## TiRhAl$_2$ [P4/mmm, no. 123]
DFT-LDA results
DOS within ~0.2 eV of E$_F$: 0.654 states/eV per atom
average band velocity magnitude at E$_F$: 3.404 10⁵ m/s

## Ta3Tl [P4/mmm], at 1.5 GPa
r2SCAN meta-GGA results
DOS within ~0.2 eV of E$_F$: 0.493 states/eV per atom
average band velocity magnitude at E$_F$: 4.191 10⁵ m/s

## W2TaSi6 [Fmmm]
DFT (PBEsol) results
DOS within ~0.2 eV of E$_F$: 0.262 states/eV per atom
modulus of rigidity (Hill average): 173.6 GPa
Young's modulus E in the Hill approximation: 411.5 GPa
isotropic Poisson ratio (VRH): 0.185
longitudinal wave velocity of the polycrystalline aggregate: 6.818 km/s
polycrystalline shear wave velocity: 4.237 km/s

## Ta$_2$Ru$_3$Al [Cmmm, no. 65]
r²SCAN+SOC results
DOS within ~0.2 eV of E$_F$: 0.622 states/eV per atom